DFT results

monoclinic HfO2 (P21/c), vacancy of Hf, net spin 1 μB at charge -1 and 0 μB at charge -2, in a metastable form at charge -1 | HISS (remark: one charge is never the lowest (negative U)) | ΔQ (-1/-2) 3.55 amu^½ Å | max. atomic displacement, -1/-2 0.13 Å
quartz (silicon(IV) oxide) (P3_221), Fe_Si defect, total spin moment of 4 μB in the 0 charge state and 5 μB in the -1 charge state, with a metastable structure in the -1 charge state | DD-r2SCAN | charge-state transition level (0/-) referenced to the VBM 2.99 eV | charge-state transition level (0/-) under the CBM 7.59 eV
charge-compensated La/Ge co-doped polar orthorhombic ZrO2 (Pca2_1) with La on 12.5% and Ge on 6.25% of cation sites and vacancies on 3.12% of O sites, zero stress, single Zr26La4Ge2O62 SQS, homogeneous polarization switching via Pbcm, O ions crossing the cation planes | PBEsol (remark: the same calculation in r2SCAN+rVV10 missed its lab check; the polar phase is strongly distorted; a more distorted form of the stress-free polar phase is lower; includes an atom's hop to another site; real films switch at far lower fields) | intrinsic switching field from the maximum slope of the energy path, forward 19.5 MV/cm | ideal coercive field from the steepest point of the switching energy profile, backward 29.9 MV/cm
amorphous multicomponent oxide with In, Ga and Zn cations in a mole ratio of 1:4:1, O atom (neighbours Ga at 1.88 Å (which has 5 O), Ga at 1.89 Å (5 O), Ga at 2.02 Å (5 O); H at 2.18 Å; 2.18 Å from the defect) at interstitial H (charge 0; as H on metal; nearest metals Zn at 2.0 Å, Ga at 2.1 Å, Ga at 2.6 Å, Ga at 2.9 Å and Ga at 3.2 Å) | LAK on r2SCAN geometries (remark: a learned potential made the glass; this form is never the stable one in HSE06) | N_s↑ − N_s↓ in the atom's PAW sphere 0.006 electrons | p-projected spin density integrated over the atomic PAW sphere 0.122 electrons
a-Si3N4 with 4.3 NH2/nm² and 4.3 NH/nm², reaction Mo(CO)6 → Mo(CO)5* + CO at a full inhibitor layer of CF3COOH (bound by CF3COOH + NH2* → C2O2F3* + NH3; 3.4 per nm²), in-plane cell area 1.16 nm², pressure of the gas 10 Pa | transition-state theory on optB88-vdW//r2SCAN+rVV10 (remark: not checked against measurements; from a constrained structure, not a true saddle; its edge-sharing tetrahedra may be unusually reactive; one patch of a glass that a learned potential made; the slab has a lower form; with estimated vibrations) | log10 k_fwd (k_fwd in s⁻¹, adsorbed reactant) at 250 °C -5.9
CsCl-type LaZn, cell and coordinates from the r²SCAN meta-GGA | HSE06 + Boltzmann transport with a constant mean free path (remark: the same calculation in r2SCAN missed its lab check; the lattice has imaginary phonons at 295 K in one or more functionals) | Hall carrier density at 295 K from the absolute value of the average Hall coefficient 4.68 ×10²² cm⁻³ | μ_H/λ at 295 K (mean free path λ in nm) 1.06 cm2/V·s
vanadium on S's site in free-standing monolayer 2H-WS2 | HSE06 | preferred charge state when the Fermi level lies at the middle of the band gap 0.00 e | highest thermodynamically stable charge state 1 e | lower end of the range of stable charges -1 e
BHCl2_ads on rhodium (211) | r2SCAN+rVV10//rev-vdW-DF2 (remark: the same calculation in rev-vdW-DF2 missed its lab check; some starts fell apart, so it may be short-lived; the slab's lower magnetic state isn't used) | E_ads (negative if bound) -2.43 eV | reaction energy to form it from the gases HCl, BH3 and H2 -4.21 eV
a-Ta2O5 with a surface OH coverage of 4.7 per nm², (dimethylamino)trimethylsilane adsorbed, in-plane cell area 1.27 nm², pressure of the gas 10 Pa | transition-state theory on HSE06-D3(BJ)//r2SCAN+rVV10 (remark: not checked against measurements; one patch of a glass that a learned potential made; the slab has a lower form) | log10 θ_mol,eq (fractional, non-reactive) at 250 °C -3.3
the gas-phase dissociative electron attachment e⁻ + SbEt2 → SbEt + C2H5⁻ | r2SCAN-D4//ωB97X-D3(BJ) (remark: not checked against measurements) | thermochemical threshold at 0 K 2.35 eV
SnF4(s) (I4/mmm), etch reaction SnF4(s) + 3 CH3SH(g) → SnF(SCH3)3(g) + 3 HF(g) | HSE06-D3(BJ)//r2SCAN+rVV10 (remark: only r2SCAN+rVV10 has a lab check's verdict) | overall reaction energy, normalized per atom removed 0.82 eV
SiO2 over Si3N4, N atom (bonded to 1 H at 1.01 Å and 2 Si at 1.71 to 1.75 Å; 5.1 Å from the defect's centre; 2.9 Å into the amorphous Si3N4 from the interface) at an N vacancy (charge -1; 5.8 Å into the amorphous Si3N4 from the interface) in a stack | PBEsol ΔSCF on HSE06 geometries (remark: atoms' shifts narrowly missed their lab check; one small model of the interface) | core-level shift (CLS) of N 1s from its mean binding energy inside the pristine (defect-free) amorphous Si3N4 0.16 eV | initial-state term of the N 1s XPS chemical shift, measured from the mean peak position within the amorphous Si3N4 layer of the model without the defect -0.27 eV | final-state contribution to the N 1s core-level shift relative to the mean line inside defect-free amorphous Si3N4 0.43 eV
Ge at the Σ5 symmetric tilt grain boundary on the (210) plane with [001] tilt axis in fcc Cu, solute concentration at the boundary of 1 atom/0.86 nm² | RPBE (remark: the same calculation in r2SCAN missed its lab check) | segregation energy at the most stable site, relative to a substitutional site in bulk Cu (negative = favorable segregation) -0.35 eV
gas-phase dissociation HfCl2(NMe2)2⁻ → HfCl2(NMe2)⁻ + NMe2 | ωB97M-V//ωB97X-D3(BJ) (remark: not checked against measurements) | ΔE of dissociation at 0 K 3.40 eV
the gas-phase reaction La(OMe)3 → LaH(OMe)2 + HCHO | transition-state theory on CCSD(T)//PBE0-D3(BJ) (remark: not checked against measurements; the saddle lies below the separated products; a lower saddle may have been missed) | log10 of the first-order rate coefficient at the high-pressure limit, in s⁻¹, at 200 °C -11.0 | log10 of the first-order rate coefficient at the high-pressure limit, in s⁻¹, at 300 °C -5.8 | log10 of the first-order rate coefficient at the high-pressure limit, in s⁻¹, at 400 °C -2.2
SiH3N(CH3)2 adsorbed on Ru/Si-terminated CsCl-type RuSi(110) | rev-vdW-DF2 | nearest surface Si distance from adsorbate N 2.09 Å | nearest surface Ru distance from adsorbate Si 2.38 Å | nearest-neighbour distance from adsorbate Si to surface Si 2.65 Å | nearest surface Ru distance from adsorbate H 1.69 Å | length of the C–N bond in the adsorbed state 1.48 Å | length of the N–Si bond in the adsorbed state 1.85 Å